DFT (r2SCAN) run on Ag2 Ca5 Ge1 in I4/mcm, no. 140 finished: L* (CIELAB colour) = 80, colour parameter a* = 0.00, yellowness (b*) = 8, chroma C* = 8
DFT (r2SCAN) run on Fe6 Ge6 Lu1 in P6/mmm, no. 191 finished: L* (CIELAB colour) = 76, colour parameter a* = -1, yellowness (b*) = 4, chroma C* = 4
DFT (r2SCAN) run on B6 Nb3 Ta2 in Cmmm, no. 65 finished: L* (CIELAB colour) = 77, colour parameter a* = 1, yellowness (b*) = 5, chroma C* = 5
r2SCAN+rVV10 run on Ca1 Hf1 Sb2 in R3m, no. 160 finished: L* (CIELAB colour) = 66, colour parameter a* = 0.00, yellowness (b*) = -3, chroma C* = 3
DFT (r2SCAN) run on Nb2 Ta2 Tc1 in I4/mmm, no. 139 finished: L* (CIELAB colour) = 79, colour parameter a* = 2, yellowness (b*) = 0.00, chroma C* = 2
DFT (r2SCAN) run on Rh4 Ru1 V1 in Cmmm, no. 65 finished: L* (CIELAB colour) = 90, colour parameter a* = 0.00, yellowness (b*) = 0.00, chroma C* = 1
DFT (r2SCAN) run on Ga2 In1 Pt9 in P4/mmm, no. 123 finished: L* (CIELAB colour) = 84, colour parameter a* = -2, yellowness (b*) = -1, chroma C* = 3
DFT (r2SCAN) run on F5 Tl2 in C2/c, no. 15 finished: L* (CIELAB colour) = 22, colour parameter a* = 47, yellowness (b*) = 7, chroma C* = 47